Computed values

Si2N2O [Cmc21], vacancy of Si, charge +1, spin 1/2, about C1 symmetry, nucleus: Si with 1 O at 1.62 Å and 3 N at 1.72 to 1.73 Å, 3.42 Å from the atom with the most spin / HSE06 (remark: the state is in doubt; the isotropic part lacks core polarization) / isotropic ²⁹Si hyperfine coupling a: 7.21 MHz / axial ²⁹Si hyperfine coupling b (A∥ = a + 2b): -0.27 MHz
zircon (ZrSiO₄), V_{Zr}, charge -3, spin 1/2, about Cs symmetry, nucleus: Si with 4 O at 1.60 to 1.69 Å, 1.69 Å from the atom with the most spin / DD-PBE0 on HSE06 geometries (remark: this charge is never the stable one; the state is in doubt; the isotropic part lacks core polarization) / isotropic ²⁹Si hyperfine coupling a: 32.8 MHz / axial ²⁹Si hyperfine coupling b (A∥ = a + 2b): -0.98 MHz
alpha-quartz SiO₂ [P3₂21], Ga_{Si}-N_{O} complex, charge -1, spin 1/2, about C1 symmetry, nucleus: Si with 3 O at 1.62 to 1.63 Å and 1 N at 1.69 Å, 1.69 Å from the atom with the most spin / r²SCAN on HSE06 geometries (remark: the isotropic part lacks core polarization) / isotropic ²⁹Si hyperfine coupling a: 45.6 MHz / axial ²⁹Si hyperfine coupling b (A∥ = a + 2b): 1.27 MHz
β-Si₃N₄, Auᵢ, charge 0, spin 1/2, about C3h symmetry, nucleus: Si with 4 N at 1.73 Å, 6.06 Å from the atom with the most spin, mean of 6 alike / HSE06 (remark: the isotropic part lacks core polarization) / isotropic ²⁹Si hyperfine coupling a: -0.98 MHz / axial ²⁹Si hyperfine coupling b (A∥ = a + 2b): -0.05 MHz